{"formula": "CaPt2GaPb", "sg": "P4/nmm", "case": "-2.4% biaxial strain in the (001) plane", "xc": "PBEsol", "density of states within about 0.2 eV of the Fermi energy [states/eV per atom]": 0.454, "average in-plane stress (σxx + σyy)/2 (tensile > 0) [GPa]": -2.227}
{"formula": "Cu3Mo4", "sg": "Fmmm", "xc": "PBEsol", "density of states within about 0.2 eV of the Fermi energy [states/eV per atom]": 0.620}
{"formula": "SnWZrS6", "sg": "Cm", "xc": "OFR2", "remark": "doubtful", "density of states within about 0.2 eV of the Fermi energy [states/eV per atom]": 0.360}
{"formula": "CoW4Nb5", "sg": "P4/mmm", "case": "(100) in-plane biaxial strain of -3%", "xc": "r2SCAN", "remark": "not the ground state; doubtful", "density of states within about 0.2 eV of the Fermi energy [states/eV per atom]": 0.701, "strain energy per atom [meV/atom]": 35.64, "average in-plane stress (σxx + σyy)/2 (tensile > 0) [GPa]": -11.79}
{"formula": "Ir5W", "sg": "Amm2", "case": "(100) in-plane biaxial strain of +2.4%", "xc": "r2SCAN", "density of states within about 0.2 eV of the Fermi energy [states/eV per atom]": 0.782, "strain energy per atom [meV/atom]": 32.95, "average in-plane stress (σxx + σyy)/2 (tensile > 0) [GPa]": 14.46}
{"formula": "PtPdNb6", "sg": "Pm-3", "xc": "revTPSS", "remark": "doubtful", "density of states within about 0.2 eV of the Fermi energy [states/eV per atom]": 1.202}
{"formula": "ZrTi2VC4", "sg": "C2/m", "case": "-3.6% biaxial strain in the (001) plane", "xc": "revTPSS", "remark": "doubtful: the average over energy may be far from the value at the Fermi level itself, and can even change the other way", "density of states within about 0.2 eV of the Fermi energy [states/eV per atom]": 0.283}
{"formula": "NiTiGeSi", "sg": "Pmn21", "xc": "HSE06", "density of states within about 0.2 eV of the Fermi energy [states/eV per atom]": 0.173}
{"formula": "Cd3Ru2Y", "sg": "P6/mmm", "case": "at p = 15 GPa", "xc": "PBEsol", "density of states within about 0.2 eV of the Fermi energy [states/eV per atom]": 0.856}
{"formula": "Ir5Ti", "sg": "F-43m", "xc": "mTASK", "density of states within about 0.2 eV of the Fermi energy [states/eV per atom]": 1.238}
{"formula": "NiFeSe", "sg": "P-3m1", "xc": "rev-vdW-DF2", "density of states within about 0.2 eV of the Fermi energy [states/eV per atom]": 0.724, "DOS spin polarization near EF [%]": -9.47, "largest local magnetic moment (spin contribution) [μ_B]": 2.426, "magneto-crystalline anisotropy energy per atom (positive values indicate an easy axis) [meV/atom]": 0.002, "volumetric magnetocrystalline anisotropy Kmc (positive for easy axis, negative for easy plane) [MJ/m³]": 0.023, "orbital contribution to the magnetic moment of the most magnetic element [μ_B]": 0.049}
{"formula": "IrMo4Al5", "sg": "P4/mmm", "xc": "LDA", "density of states within about 0.2 eV of the Fermi energy [states/eV per atom]": 0.645}
{"formula": "Y5SiS4", "sg": "I4/m", "xc": "HISS", "density of states within about 0.2 eV of the Fermi energy [states/eV per atom]": 0.313}
{"formula": "VRuFe2", "sg": "P4/mmm", "xc": "PBEsol", "density of states within about 0.2 eV of the Fermi energy [states/eV per atom]": 1.065, "Fermi velocity averaged over the Fermi surface [10⁵ m/s]": 3.722, "DOS spin polarization near EF [%]": -22.60, "G_VRH [GPa]": 120.0, "E_VRH [GPa]": 309.9, "elastic stiffness constant C11 [GPa]": 358.0}
{"formula": "PtRe3", "sg": "Pm-3m", "xc": "r2SCAN", "density of states within about 0.2 eV of the Fermi energy [states/eV per atom]": 0.810, "Fermi velocity averaged over the Fermi surface [10⁵ m/s]": 5.012}
{"formula": "copper(I) telluride", "sg": "P4/nmm", "xc": "r²SCAN+rVV10+SOC", "density of states within about 0.2 eV of the Fermi energy [states/eV per atom]": 0.236, "energy difference ΔE with respect to the C2/m phase [meV/atom]": 96.34}
{"formula": "Ga4Ni5Mn", "sg": "P4/mmm", "case": "at p = 10 GPa", "xc": "LAK", "density of states within about 0.2 eV of the Fermi energy [states/eV per atom]": 0.466, "DOS spin polarization near EF [%]": -20.84, "largest local magnetic moment (spin contribution) [μ_B]": 3.807}
{"formula": "Ga3ZnNi4La2", "sg": "P-4m2", "case": "[110] axis strained uniaxially by -1.2%", "xc": "r2SCAN", "density of states within about 0.2 eV of the Fermi energy [states/eV per atom]": 0.769, "uniaxial normal stress (compression negative) [GPa]": 0.059}
{"formula": "Al2NiPt4Si3", "sg": "Amm2", "xc": "r2SCAN", "remark": "doubtful", "density of states within about 0.2 eV of the Fermi energy [states/eV per atom]": 0.281}
{"formula": "TaLaSbO6", "sg": "P312", "xc": "PBEsol+U+SOC", "density of states within about 0.2 eV of the Fermi energy [states/eV per atom]": 0.455}
{"formula": "β-RuNb", "xc": "r2SCAN", "density of states within about 0.2 eV of the Fermi energy [states/eV per atom]": 1.569, "Fermi velocity averaged over the Fermi surface [10⁵ m/s]": 3.312}
{"formula": "Pt3Se4Te2", "sg": "Cm", "case": "at p = 4.5 GPa", "xc": "r²SCAN+D3(BJ)", "density of states within about 0.2 eV of the Fermi energy [states/eV per atom]": 0.296}
{"formula": "Ga3Hf2", "sg": "Cmcm", "xc": "PBEsol", "density of states within about 0.2 eV of the Fermi energy [states/eV per atom]": 0.389}
{"formula": "Al4CuRh2", "sg": "R-3m", "xc": "PBEsol", "density of states within about 0.2 eV of the Fermi energy [states/eV per atom]": 0.284}